Simulation summary

According to r2SCAN, Sr₃Ge₂O₇ (I4/mmm, #139) (non-spin-polarized) has a density ρ of 5.93 g/cm^3 and an E_coh of 5.33 eV per atom. According to r2SCAN+rVV10, CdInPS (Pmn21) has a density ρ of 4.77 g/cm^3, an energy relative to competing phases of 13 meV/atom and an E_coh of 3.20 eV per atom. According to r2SCAN, CaNi₄C (P6/mmm, #191) has a density ρ of 6.61 g/cm^3, an energy relative to competing phases of 20 meV/atom, an E_coh of 4.83 eV per atom and a DOS at the Fermi level of 0.60 per eV per atom. According to r2SCAN+rVV10, K₄ZrSe₄ (P4₂/nmc, #137) has a density ρ of 3.03 g/cm^3, an energy relative to competing phases of 6 meV/atom and an E_coh of 3.78 eV per atom. At the r2SCAN level, YCu₉Sn₂ (P4/mbm, #127) shows a density ρ of 8.59 g/cm^3, an energy relative to competing phases of 19 meV/atom, an E_coh of 3.96 eV per atom and a DOS at the Fermi level of 0.21 per eV per atom. According to r2SCAN, Nb₃Rh (Pm3̄n, #223) has a density ρ of 9.29 g/cm^3, an E_coh of 6.50 eV per atom and a DOS at the Fermi level of 0.556 per eV per atom. According to r2SCAN, Ru₅Rh₄ (I4/mmm, #139) has a density ρ of 12.43 g/cm^3, an energy relative to competing phases of 42 meV/atom, an E_coh of 5.88 eV per atom and a DOS at the Fermi level of 0.87 per eV per atom. According to r2SCAN, Pr₂Ti₃O₈Br₂ (Pbcn, #60) has a density ρ of 5.18 g/cm^3 and an energy relative to competing phases of 15 meV/atom. According to r2SCAN, Mg₃SeS₂ (Cc, #9) has a density ρ of 2.52 g/cm^3, an energy relative to competing phases of 25 meV/atom and an E_coh of 3.84 eV per atom. At the r2SCAN level, Gd4Si2O7Se3 (I41/amd) shows a density ρ of 6.83 g/cm^3, an energy relative to competing phases of 0 meV/atom and an E_coh of 6.36 eV per atom. At the r2SCAN level, Y₃Rh₃Ga₈ (Immm, #71) shows a density ρ of 7.54 g/cm^3, an energy relative to competing phases of 43 meV/atom, an E_coh of 4.45 eV per atom and a DOS at the Fermi level of 0.51 per eV per atom. At the r2SCAN level, Ag4Cu8PtP3S16 (P1) shows a density ρ of 4.83 g/cm^3, an energy relative to competing phases of 54 meV/atom and an E_coh of 3.58 eV per atom. According to r2SCAN, Heusler Co₂FeSn (Fm3̄m, #225) has a density ρ of 9.17 g/cm^3, an energy relative to competing phases of 59 meV/atom, an E_coh of 4.40 eV per atom and a DOS at the Fermi level of 0.14 per eV per atom. At the r2SCAN level, CuMg₇In₈F₄₀ (P1̄, #2) shows a density ρ of 4.33 g/cm^3, an energy relative to competing phases of 24 meV/atom and an E_coh of 4.37 eV per atom. At the r2SCAN+rVV10 level, RbCu3Te2 (C2/m) shows a density ρ of 6.20 g/cm^3, an energy relative to competing phases of 28 meV/atom and an E_coh of 3.43 eV per atom. According to r2SCAN, CaAg₆Si₂ (P4/mmm, #123) has a density ρ of 7.48 g/cm^3, an energy relative to competing phases of 27 meV/atom, an E_coh of 3.33 eV per atom and a DOS at the Fermi level of 0.29 per eV per atom. According to r2SCAN, BaGeTeO₆ (P312, #149) has a density ρ of 5.45 g/cm^3 and an E_coh of 4.76 eV per atom. According to r2SCAN, Ti₂TaPt₅ (P4/mmm, #123) has a density ρ of 16.80 g/cm^3, an energy relative to competing phases of 90 meV/atom, an E_coh of 6.57 eV per atom and a DOS at the Fermi level of 0.47 per eV per atom. At the PBEsol level, Ti₃AuN (Pm3̄m, #221) shows a density ρ of 8.62 g/cm^3 and a DOS at the Fermi level of 1.16 per eV per atom. At the r2SCAN+rVV10 level, Sc₂Te₃ (Fddd, #70) shows a density ρ of 5.29 g/cm^3, an energy relative to competing phases of -51 meV/atom and an E_coh of 4.63 eV per atom. In the lab, Sc2Te3 (hexagonal) shows a density of 5.29 g/cm³ (298 K). In the lab, Sc2Te3 (phase not stated) shows a cohesive energy of 4.38 eV per atom (heats of formation). According to r2SCAN+U+rVV10, alpha-TeO2 (P41212) has a density ρ of 6.06 g/cm^3. In experiments on it, the density is 5.99 g/cm³ (tetragonal, 298 K, X-ray density). At the r2SCAN+rVV10 level, SrCd₂Cl₆ (Pbcn, #60) shows a density ρ of 3.81 g/cm^3, an energy relative to competing phases of 19 meV/atom and an E_coh of 3.30 eV per atom. At the r2SCAN level, ZrNb₃P₄ (Pm3̄m, #221) (non-spin-polarized) shows a density ρ of 6.10 g/cm^3, an E_coh of 5.70 eV per atom and a DOS at the Fermi level of 0.641 per eV per atom. According to r2SCAN+rVV10, TlAgTe₂ (P4/nmm, #129) has a density ρ of 8.02 g/cm^3, an energy relative to competing phases of -4 meV/atom, an E_coh of 2.82 eV per atom and a DOS at the Fermi level of 0.41 per eV per atom. According to r2SCAN, IrPt2 (P-3m1) has a density ρ of 21.61 g/cm^3, an energy relative to competing phases of 62 meV/atom, an E_coh of 6.10 eV per atom and a DOS at the Fermi level of 1.46 per eV per atom. At the r2SCAN level, Ba₂₄Nb₁₅SbO₆₄ (R3m, #160) shows a density ρ of 5.34 g/cm^3, an energy relative to competing phases of 28 meV/atom and an E_coh of 6.28 eV per atom. According to LDA, NbIrGe (Pnma) has a density ρ of 13.13 g/cm^3, an energy relative to competing phases of 35 meV/atom and a DOS at the Fermi level of 0.23 per eV per atom. At the r2SCAN level, ScHf7O16 (Fm-3m) shows a density ρ of 9.93 g/cm^3, an energy relative to competing phases of 116 meV/atom, an E_coh of 7.53 eV per atom and a DOS at the Fermi level of 0.22 per eV per atom. At the r2SCAN level, Mg15ZnNb32O96 (C2) shows a density ρ of 5.02 g/cm^3, an energy relative to competing phases of 0 meV/atom and an E_coh of 6.48 eV per atom. According to r2SCAN+rVV10, Ni₃In (P6₃/mmc, #194) has a density ρ of 9.64 g/cm^3, an energy relative to competing phases of 40 meV/atom, an E_coh of 4.41 eV per atom and a DOS at the Fermi level of 0.66 per eV per atom. According to r2SCAN+U, MgCoGe₂O₆ (C2/c, #15) has a density ρ of 4.91 g/cm^3 and an energy relative to competing phases of 8 meV/atom. According to r2SCAN, rhombohedral LaOF has a density ρ of 6.05 g/cm^3, an energy relative to competing phases of -58 meV/atom and an E_coh of 6.70 eV per atom. When LaOF (phase not stated) is measured, the density is 6.02 g/cm³.